Co8BC3 (C2/m) | DFT-r2SCAN (remark: doubtful: the cell and its end members may not have kept one structure) | energy of mixing ΔE_mix (reference states: Co₂C and Co₂B, both in space group Pnnm): 7.445 meV atom⁻¹